Calculated properties

* Ti3Pd5 (space group No. 123), r2SCAN structure: PBEsol + Boltzmann transport with a constant mean free path (remark: not checked against measurements; the lattice has imaginary phonons at 295 K in one or more functionals) transverse orbital magnetoresistance Δρ/ρ at Bλ = 100 T nm (averaged over three axes) 2.2 %, transverse orbital magnetoresistance Δρ/ρ at Bλ = 1000 T nm (averaged over three axes) 54 %, longitudinal orbital MR ratio [ρ(B) − ρ(0)]/ρ(0) at Bℓ = 100 T nm, three-axis mean 0.90 %, longitudinal orbital MR ratio [ρ(B) − ρ(0)]/ρ(0) at Bℓ = 1000 T nm, three-axis mean 12 %
* ZrIn2 (space group I41/amd), r2SCAN structure: PBEsol + Boltzmann transport with a constant mean free path (remark: not checked against measurements) transverse orbital magnetoresistance Δρ/ρ at Bλ = 100 T nm (averaged over three axes) 3.7 %, transverse orbital magnetoresistance Δρ/ρ at Bλ = 1000 T nm (averaged over three axes) 70 %, longitudinal orbital MR ratio [ρ(B) − ρ(0)]/ρ(0) at Bℓ = 100 T nm, three-axis mean 1.5 %, longitudinal orbital MR ratio [ρ(B) − ρ(0)]/ρ(0) at Bℓ = 1000 T nm, three-axis mean 28 %
* LuAuGe (space group No. 186), r2SCAN structure: r2SCAN with spin–orbit coupling + Boltzmann transport with a constant mean free path (remark: not checked against measurements) transverse orbital magnetoresistance Δρ/ρ at Bλ = 100 T nm (averaged over three axes) 3.2 %, transverse orbital magnetoresistance Δρ/ρ at Bλ = 1000 T nm (averaged over three axes) 140 %, longitudinal orbital MR ratio [ρ(B) − ρ(0)]/ρ(0) at Bℓ = 100 T nm, three-axis mean 0.73 %, longitudinal orbital MR ratio [ρ(B) − ρ(0)]/ρ(0) at Bℓ = 1000 T nm, three-axis mean 14 %
* tetragonal MoGe2, r2SCAN structure: r2SCAN + Boltzmann transport with a constant mean free path (remark: not checked against measurements) transverse orbital magnetoresistance Δρ/ρ at Bλ = 100 T nm (averaged over three axes) 0.90 %, transverse orbital magnetoresistance Δρ/ρ at Bλ = 1000 T nm (averaged over three axes) 39 %, longitudinal orbital MR ratio [ρ(B) − ρ(0)]/ρ(0) at Bℓ = 100 T nm, three-axis mean 0.10 %, longitudinal orbital MR ratio [ρ(B) − ρ(0)]/ρ(0) at Bℓ = 1000 T nm, three-axis mean 1.1 %
* Ca3Ag2Al7 (space group No. 166), r2SCAN structure: PBEsol + Boltzmann transport with a constant mean free path (remark: not checked against measurements) transverse orbital magnetoresistance Δρ/ρ at Bλ = 100 T nm (averaged over three axes) 3.3 %, transverse orbital magnetoresistance Δρ/ρ at Bλ = 1000 T nm (averaged over three axes) 63 %, longitudinal orbital MR ratio [ρ(B) − ρ(0)]/ρ(0) at Bℓ = 100 T nm, three-axis mean 1.3 %, longitudinal orbital MR ratio [ρ(B) − ρ(0)]/ρ(0) at Bℓ = 1000 T nm, three-axis mean 21 %
* Zr5Sb3As (space group No. 193), r2SCAN structure: r2SCAN with spin–orbit coupling + Boltzmann transport with a constant mean free path (remark: not checked against measurements) transverse orbital magnetoresistance Δρ/ρ at Bλ = 100 T nm (averaged over three axes) 4.3 %, transverse orbital magnetoresistance Δρ/ρ at Bλ = 1000 T nm (averaged over three axes) 96 %, longitudinal orbital MR ratio [ρ(B) − ρ(0)]/ρ(0) at Bℓ = 100 T nm, three-axis mean 2.1 %, longitudinal orbital MR ratio [ρ(B) − ρ(0)]/ρ(0) at Bℓ = 1000 T nm, three-axis mean 29 %
* SrIrP (space group No. 198), r2SCAN structure: LAK + Boltzmann transport with a constant mean free path (remark: not checked against measurements) transverse orbital magnetoresistance Δρ/ρ at Bλ = 100 T nm (averaged over three axes) 0.75 %, transverse orbital magnetoresistance Δρ/ρ at Bλ = 1000 T nm (averaged over three axes) 39 %, longitudinal orbital MR ratio [ρ(B) − ρ(0)]/ρ(0) at Bℓ = 100 T nm, three-axis mean 0.31 %, longitudinal orbital MR ratio [ρ(B) − ρ(0)]/ρ(0) at Bℓ = 1000 T nm, three-axis mean 9.7 %
* Y3Ru (space group No. 62), r2SCAN structure, axes c < a < b: LAK + Boltzmann transport with a constant mean free path (remark: not checked against measurements) transverse orbital magnetoresistance Δρ/ρ at Bλ = 100 T nm (averaged over three axes) 4.9 %, transverse orbital magnetoresistance Δρ/ρ at Bλ = 1000 T nm (averaged over three axes) 100 %, longitudinal orbital MR ratio [ρ(B) − ρ(0)]/ρ(0) at Bℓ = 100 T nm, three-axis mean 2.9 %, longitudinal orbital MR ratio [ρ(B) − ρ(0)]/ρ(0) at Bℓ = 1000 T nm, three-axis mean 45 %
* B11 TiAu (space group No. 129), r2SCAN structure: r2SCAN + Boltzmann transport with a constant mean free path (remark: not checked against measurements) transverse orbital magnetoresistance Δρ/ρ at Bλ = 100 T nm (averaged over three axes) 0.25 %, transverse orbital magnetoresistance Δρ/ρ at Bλ = 1000 T nm (averaged over three axes) 15 %, longitudinal orbital MR ratio [ρ(B) − ρ(0)]/ρ(0) at Bℓ = 100 T nm, three-axis mean 0.10 %, longitudinal orbital MR ratio [ρ(B) − ρ(0)]/ρ(0) at Bℓ = 1000 T nm, three-axis mean 4.7 %
* Pd2Si (space group P-62m), r2SCAN structure: PBEsol + Boltzmann transport with a constant mean free path (remark: not checked against measurements) transverse orbital magnetoresistance Δρ/ρ at Bλ = 100 T nm (averaged over three axes) 1.8 %, transverse orbital magnetoresistance Δρ/ρ at Bλ = 1000 T nm (averaged over three axes) 50 %, longitudinal orbital MR ratio [ρ(B) − ρ(0)]/ρ(0) at Bℓ = 100 T nm, three-axis mean 0.55 %, longitudinal orbital MR ratio [ρ(B) − ρ(0)]/ρ(0) at Bℓ = 1000 T nm, three-axis mean 11 %
* delafossite CoPdO2 (space group No. 166), r2SCAN structure: r2SCAN with spin–orbit coupling + Boltzmann transport with a constant mean free path (remark: not checked against measurements) transverse orbital magnetoresistance Δρ/ρ at Bλ = 100 T nm (averaged over three axes) 0.17 %, transverse orbital magnetoresistance Δρ/ρ at Bλ = 1000 T nm (averaged over three axes) 13 %, longitudinal orbital MR ratio [ρ(B) − ρ(0)]/ρ(0) at Bℓ = 100 T nm, three-axis mean 0.012 %, longitudinal orbital MR ratio [ρ(B) − ρ(0)]/ρ(0) at Bℓ = 1000 T nm, three-axis mean 0.78 %
* potarite (PdHg) (space group P4/mmm), r2SCAN structure: PBEsol + Boltzmann transport with a constant mean free path (remark: not checked against measurements) transverse orbital magnetoresistance Δρ/ρ at Bλ = 100 T nm (averaged over three axes) 0.54 %, transverse orbital magnetoresistance Δρ/ρ at Bλ = 1000 T nm (averaged over three axes) 19 %, longitudinal orbital MR ratio [ρ(B) − ρ(0)]/ρ(0) at Bℓ = 100 T nm, three-axis mean 0.11 %, longitudinal orbital MR ratio [ρ(B) − ρ(0)]/ρ(0) at Bℓ = 1000 T nm, three-axis mean 2.5 %